Simulation summary

Crystal & Space group & Case & Theory & Remark & Result & measured \\
\hline
PdAuIn2 & P4/mmm & - & GGA-PBEsol & - & formation energy -0.31 eV/atom & - \\
MoCs2OBr5 & No. 107 & - & DFT-LDA & - & largest spin moment on one atom 0.894 μB & - \\
Hg4SSe2Te & No. 65 & - & SevenNet-l3i5 (machine-learned potential) & - & bulk modulus 57 GPa & - \\
YAlCO & R-3m & - & GGA-PBEsol & without LO-TO splitting & highest zone-center phonon frequency 749 cm-1 & - \\
Ga3NiPt2Y3 & No. 189 & - & HSEsol+SOC & doubtful & density of states within about 0.2 eV of the Fermi level 0.507 states/eV per atom & - \\
InSbS & No. 11 & - & PET-OMat-S (machine-learned potential) & - & lowest optical phonon at the zone centre (negative if imaginary) 38.75 cm⁻¹ & - \\
CaFe2Al3 & P4/mmm & +3.38% shear strain between [110] and [001] & GGA-PBEsol & doubtful: it relaxed to a cell whose proportions differ from the given one's by over 8%; without LO-TO splitting & highest zone-center phonon frequency 345 cm-1 & - \\
RbPS2 & No. 9 & - & Hartree-Fock & - & volume 35.6 Å³/atom & - \\
CoSiSO2 & No. 26 & at 4 GPa & r2SCAN+rVV10 & - & largest spin moment on one atom 1.003 μB & - \\
CaAg4P2 & No. 166 & - & GGA-PBEsol & - & lowest optical phonon at the zone centre (negative if imaginary) 61.77 cm⁻¹ & - \\
Rh2FeSb & I4/mmm & - & WC & - & net magnetic moment 0.84 μB/atom & Rh2FeSb (phase not stated): saturation moment per atom = 0.7 μB (77 K, in 7 kOe) \\
MgLiSeI & No. 160 & - & SCAN0 & - & calculated smallest direct gap 5.084 eV & - \\
tantalum diantimonide & No. 129 & on the lattice of HfSb2 & r²SCAN & - & density of states within about 0.2 eV of the Fermi level 0.538 states/eV per atom; Drude plasma energy (mean over directions) 3.866 eV; Drude plasma energy (in the basal plane) 4.346 eV; Drude plasma energy (along c) 2.657 eV; resistivity times mean free path, ρλ (mean over directions) 18.24 10⁻¹⁶ Ω m²; resistivity times mean free path, ρλ (in the basal plane) 14.84 10⁻¹⁶ Ω m² & - \\
FeMo3Al2 & P3m1 & - & r²SCAN & not the ground state & density 7.492 g/cm³; mean distance to the nearest neighbour 2.621 Å; lattice constant a 4.340 Å; lattice constant c 5.403 Å; mean distance from Fe to its 14 nearest neighbours 2.860 Å; mean distance from Mo to its 14 nearest neighbours 2.858 Å & - \\
ZnNiSc2 & No. 123 & - & r²SCAN & - & density of states within about 0.2 eV of the Fermi level 0.588 states/eV per atom & - \\
Ti3HfO8 & No. 21 & - & HSE & - & calculated band gap 3.81 eV & - \\